DFT results

Zn2In2O5(11-20) [No. 160], film 6.9 angstroms in thickness; N12; electron affinity: 4.48 eV
SrBi2O4 [No. 166], nanosheet, layer count 2; LAK; electron affinity: 1.85 eV